DFT results

Formula, Symmetry, Method, Result
GdLaNO, P2/m, r²SCAN, density of states within about 0.4 eV of the Fermi level 0.276 states/eV per atom; spin polarisation near the Fermi level -5.59 %; shear modulus (Hill average) 84.48 GPa; Young's modulus (Hill average) 212.1 GPa; highest zone-centre vibration of the computed cell 450.9 cm⁻¹; largest spin moment on one atom 6.960 μB
AgInS2, Pmn2_1, r²SCAN, density of states within about 0.4 eV of the Fermi level 0.057 states/eV per atom
MoSi4V, C2/m, HSE12, density of states within about 0.4 eV of the Fermi level 0.254 states/eV per atom
Au2PSbSr2, Amm2, r²SCAN+D4, density of states within about 0.4 eV of the Fermi level 0.179 states/eV per atom